DFT results

Formula & Symmetry & System & Functional & Rise of the phonon-limited resistivity with temperature at 300 K in r2SCAN, with any correction for spin-orbit coupling [% per K] \\
\hline
TaRhGa & No. 62 & spin-orbit: if heavy & Ziman's formula (on r2SCAN's electron-phonon coupling, with PBEsol's spin-orbit correction) & 0.349 \\
Ta$_8$Ir & No. 139 & - & Ziman's formula (on r2SCAN's electron-phonon coupling, with PBEsol's spin-orbit correction) & 0.352 \\